Within r2SCAN meta-GGA, the (114) tetragonal Mg3 Mn1 Te4 surface (space group P-4m2) is found to have a surface energy γ of 0.4 J m⁻².